formula & method & remark & site-to-site variation (standard deviation) of the +1/-1 defect level [eV] \\
\hline
F_O defect in melt-quenched amorphous InGaZnO4 (quench rate: 3 K/ps) & DFT-r2SCAN & a learned potential made the glass; not checked against measurements; some sites trap no further electrons; some of its traps are shallow in r2SCAN, and may ionise in a larger cell & 0.24 \\